Computed values

compound; case; method; remark; (-1/-2) charge transition level above the VBM of GaN [eV]
a Ga vacancy near the interface of SiO2 on the polar faces of GaN; 1.2 Å into the GaN from interface 2, the N face, (000-1), of GaN against SiO2, at a site bonded to 4 N; r²SCAN; "one site in one model; a metastable level in HSE06; the defect moves or rebonds away from this site; the same calculation in HSE06 missed its lab check"; 1.35